Computed values

* trigonal Pb₂GeSi₅ (space group P3m1, #156): SCAN average volume per atom 25 Å³ per atom